When SrMg₂(AsO₄)₂ (R-3, No. 148) is calculated with r²SCAN, the κL along the highest-κ direction at 300 K (r2SCAN, BTE) is 2.02 W m-1 K-1.
We ran r²SCAN on Cs3(CO3)F (R-3c) and found that its bulk modulus K is 24 GPa.
When a Nb₈Fe(1 0 0) slab (Fmmm, No. 69) is calculated with r²SCAN+rVV10, the work function Φ is 4.58 eV.
We ran r²SCAN on EuCo₉Si₂ (I4₁/amd, No. 141) and found that its E_form is -0.14 eV/atom.
When CrGeO₄ (I4₁md, No. 109) is calculated with r²SCAN+U, the magnetization M is 0.33 μB per atom.
We ran Boltzmann equation in the hybrid HSE06 on ordered HgTe₀.₇₅S₀.₂₅ (P-43m, No. 215) (temperature: 300) and found that its average fractional linewidth Γ/ω at T = 300 K from the HSE06 phonon BTE is 7.92 % and its fractional contribution of the wave-like channel to κph at T = 300 K (BTE, HSE06 force constants) is 21.62 %.
When NaYSe₂ (R-3m, No. 166) (temperature: 300) is calculated with r²SCAN, the κL along the highest-κ direction at 300 K (r2SCAN, BTE) is 5.81 W m-1 K-1, the average LTC at 300 K excluding isotope scattering, from r2SCAN Boltzmann transport calculations is 4.53 W m-1 K-1, the Γ_4ph/Γ_total of heat-carrying phonons at 300 K (r2SCAN, BTE) is 15.0 %, the thermal-conductivity-weighted median phonon mean free path at 300 K from r2SCAN BTE calculations is 18.8 nm, the phononic thermal conductivity κph parallel to the crystallographic a axis at 300 K from the BTE at the r2SCAN level is 5.81 W m-1 K-1 and the component of the lattice thermal conductivity tensor along b at 300 K (DFT-r2SCAN, BTE) is 5.81 W m-1 K-1.
We ran r²SCAN on a Hf₄ZnN₂(0 0 1) slab (Cmcm, No. 63) and found that its surface energy per unit area is 2.29 J m-2.